* IrRu (space group P6̄m2), (112̄0) surface plane, slab thickness = 9.5 Å: PBE electron work function 4.8 eV